Simulation summary

Ca2MgPAs (space group Cmc21) by HLE17 → conduction-band effective mass 0.47 m_0
Zn5STe4 (space group R3m) by MS-B86bl → calculated band gap 0.79 eV
K6O2Te (space group P-31m) by HSE06 → calculated smallest valence-to-conduction band gap at the same k-point 2.034 eV
Hf2TiTe6 (space group P-3m1), -2% biaxial strain in the (0001) plane by r²SCAN+D3(BJ)-ATM → density of states within about 0.2 eV of the Fermi energy 0.310 states/eV per atom, elastic strain energy 7.754 meV atom⁻¹, average in-plane stress (tensile positive) -1.984 GPa
ordered Sn2Se0.5S2.5 (space group Pm) by rVV10 → ΔH_f -0.48 eV/atom
SrCaS6 (space group P-4) by r²SCAN+SOC → ΔH_f -1.16 eV/atom
ZrAgAl (space group P-6m2), uniaxial strain ∥ [0001]: +0.75% by HSE06 (remark: without LO-TO splitting) → highest optical phonon frequency at Γ 305 cm-1
MgHg2WN4 (space group I-42m) by PET-MAD-S 1.6 (machine-learned potential) → atomic volume 15.0 Å3/atom
Ta3Rh5 (space group Cmmm) by HSE06 → density of states within about 0.4 eV of the Fermi energy 0.490 states/eV per atom
In2Ga3P3TeSe2 (space group Pmm2) by PBEsol → atomic volume 24.7 Å3/atom
Sc4In2N (space group I4/mmm) by r²SCAN+rVV10 → ΔH_f -0.97 eV/atom
Li4IClBr2 (space group I-4) by PBEsol → ΔH_f -1.63 eV/atom
VSn (space group R-3m), fixed SiSn cell by PBEsol → net spin moment 0.61 Bohr magnetons per atom
MgZn5Se6 (space group P3m1), on the lattice of MgZn5S6 by HSE06 → calculated smallest valence-to-conduction band gap at the same k-point 3.182 eV
MgB2SeS3 (space group Cm) by optPBE-vdW (remark: without LO-TO splitting) → highest optical phonon frequency at Γ 746 cm-1
CsAlC2O6 (space group R-3) by DD-r²SCANH → calculated band gap 8.66 eV